Task: estimate the LDA result for a neutral Sn-on-Si antisite (site 4 of 15) in SnSi15 in Cm (48-atom cell, Sn-rich) (remark: doubtful: it includes the strain energy of another functional's geometry).
Answer: energy of formation 0.4 eV

Q: What does r²SCAN give for ordered Sc₂Te₀.₂₅S₀.₇₅ in I4mm, #107?
A: The density of states within about 0.4 eV of the Fermi energy is 0.735 states/eV per atom.

Q: What does HSE06 give for the (100) surface of LaPdSn2 in Cmcm (9.0 Å film)?
A: The vacuum work function is 3.7 eV.

Task: estimate the SG4 result for HfNbN in P4/nmm.
Answer: density of states within about 0.4 eV of the Fermi energy 0.489 states/eV per atom

Q: What does PET-OMAD-S (machine-learned potential) give for Pb₃SnS₃Se in R3m, #160?
A: The VRH shear modulus G is 24.35 GPa, the Hill-averaged Young's modulus is 63.30 GPa, the C11 is 84.66 GPa, the C12 is 28.41 GPa, the C13 is 45.07 GPa and the C33 is 67.83 GPa.

Task: estimate the PET-MAD-S 1.6 (machine-learned potential) result for Ga₃Al₂As₃Sb₂ in Cm, #8.
Answer: incompressibility 60 GPa

Task: estimate the r²SCAN result for the (110) surface of PbFe2SnO6 in Pmn21 (8.9 Å film) (remark: not the ground state; doubtful: it includes the strain energy of another functional's geometry).
Answer: specific surface energy 0.8 J/m^2

Task: estimate the r²SCAN result for a V₇Ru₅(010) slab in Cmmm, #65 (12.6 Å thick film).
Answer: specific surface energy 2.6 J/m^2

Q: What does rev-vdW-DF2 give for neutral antisite strontium on the palladium sublattice (Sr(Pd)) (site 1 of 4) in Sr₂Pd₃AsP₂ in Immm, #71 (pure-element reservoirs, 32-atom supercell) (remark: doubtful: it includes the strain energy of another functional's geometry)?
A: The energy of formation is 0.9 eV.

Task: estimate the MACE-MPA-0 (machine-learned potential) result for Co₅Al₅Ga in Imm2, #44.
Answer: formation enthalpy -0.5 eV/atom

Task: estimate the PBEsol result for sodium on the copper site (Na(Cu)) in L21 TiCu₂Al (1 out of 16).
Answer: density of states within about 0.4 eV of the Fermi energy 0.475 states/eV per atom

Q: What does PET-OMat-S (machine-learned potential) give for a LaCoPO(100) slab in P4/nmm, #129 (5.8 Å thick film)?
A: The specific surface energy is 1.0 J/m^2.

Task: estimate the r²SCAN result for neutral antisite copper on the tantalum sublattice (Cu(Ta)) in TaCuGe₂ in P4/nmm, #129 (calculated in a cell of 32 atoms).
Answer: density of states within about 0.4 eV of the Fermi energy 0.234 states/eV per atom

Task: estimate the Stillinger-Weber (force field) result for Zn₇HgSe₂Te₄S₂ in P1, #1.
Answer: incompressibility 76 GPa

Q: What does r²SCAN give for arsenic on the nitrogen site (As(N)) (site 3 of 5) in InGa₅N₅Sb in P3m1, #156 (1 out of 15)?
A: The density of states within about 0.4 eV of the Fermi energy is 0.117 states/eV per atom.

Q: What does LDA give for a neutral interstitial hydrogen atom (Hᵢ) in Ga₆AlBAs₈ in Pm, #6 (calculated in a cell of 32 atoms) (remark: doubtful)?
A: The net magnetic moment of the simulation cell (spin only) is 0.124 μB and the max. atomic spin moment ms is 0.033 μB.

Task: estimate the rev-vdW-DF2 result for ordered ReS₁.₅Se₀.₅ in P-1, #2.
Answer: average electron effective mass 0.63 mₑ

Q: What does r²SCAN give for a Pd₂CuIn(100) slab in I4/mmm, #139 (4.1 Å thick film)?
A: The specific surface energy is 1.4 J/m^2.

Q: What does MACE-MPA-0 (machine-learned potential) give for phosphorus on the selenium site (P(Se)) (site 2 of 3) in ordered BaSe₁.₅S₀.₅ in P1, #1 (1 out of 18)?
A: The substitution energy is 0.8 eV.

Q: What does r²SCAN give for Ni₅Ge in C2/m, #12?
A: The length of lattice vector a is 7.768 angstrom, the cell length b is 3.550 angstrom, the unit-cell parameter c is 4.956 angstrom, the mass density is 9.325 g/cm³, the mean NN distance is 2.452 angstrom and the lattice angle β of the conventional cell is 107.5 deg.

Task: estimate the r²SCAN result for arsenic on the sulfur site (As(S)) in Ba₂SH₂ in P-3m1, #164 (1 out of 6) (remark: doubtful: two programs disagree under PBEsol).
Answer: max. atomic spin moment ms 0.344 μB

Q: What does PET-OMat-S (machine-learned potential) give for Zn₂Si₂P₃Sb in C2, #5?
A: The VRH shear modulus G is 45.46 GPa, the Hill-averaged Young's modulus is 112.6 GPa, the ν (Hill average) is 0.239, the aggregate compressional wave velocity VP is 5.816 km/s, the shear sound speed (polycrystalline) is 3.408 km/s and the Debye temperature ΘD from the average sound velocity is 405.8 K.

Task: estimate the HISS result for a KNaCu₂Te₂(11-20) slab in P-3m1, #164 (6.6 Å thick film).
Answer: calculated band gap 2.8 eV

Q: What does PBEsol give for a Ti₄Ag₃(110) slab in I4/mmm, #139 (8.1 Å thick film)?
A: The density of states within about 0.2 eV of the Fermi energy is 1.303 states/eV per atom.